Computed values

r2SCAN meta-GGA gives Y3TaO7 (C2221) a specific heat at 300 K of 0.389 J/(g K).
r2SCAN meta-GGA gives the Bi 4f core level of Bi8Te9 (R-3m) (reference: bismuth, in space group 166) a binding energy from the Fermi level of 157.81 eV, a binding energy shift of 0.81 eV, an initial state part of the shift of 0.76 eV and a screening part of the shift of 0.05 eV.
r²SCAN+U and HSE06 predicts that NaMo$_2$(PO$_4$)$_3$ (C2) has a highest polar longitudinal frequency of 1250 cm-1.
r2SCAN meta-GGA predicts that Cd$_4$SeS$_3$ (Pmn2$_1$) has a Frohlich binding (hole) of 44 meV and a Frohlich binding (electron) of 17 meV.